DFT results

| formula | symmetry | system | functional | net spin moment of the cell [μB] | largest spin moment on one atom [μB] |
|---|---|---|---|---|---|
| AgMnBr3 | C2/m | Hg substituting for Ag, 25% Hg | mTASK | 21 | 4.669 |